DFT results

| formula | space group | method | energy relative to the composition-weighted average of Si2SSe3 and Si2STe3 in their Cm forms [meV per atom] |
|---|---|---|---|
| Si2STeSe2 | Cm | DFT-LDA | 11.03 |